{"formula": "ilmenite-type MgGeO3", "sg": "R-3", "xc": "DFT-r2SCAN", "electronic permittivity": 3.38, "lowest optical vibration at Γ [cm⁻¹]": 204, "highest vibration at Γ, with the longitudinal shift [cm⁻¹]": 758, "mean frequency of the polar vibrations [cm⁻¹]": 381}